Computed values

Crystal; System; Theory; Minimum bond distance r_min(Al–Al) [Å]; Maximum bond distance r_max(Al–Al) [Å]; Surface–adsorbate Al–Cl bond length [Å]; Surface–adsorbate Al–Zr bond length [Å]
bare Al(111); "surface Al atom (bonded to 6 Al, and to Cl and Zr of the adsorbate; 0.3 Å above the adsorbate-free surface's top heavy atom; one of 2 alike) beside intact adsorbed ZrCl4, coverage 0.91 per nm²"; r2SCAN+rVV10; 2.82; 2.89; 2.35; 3.18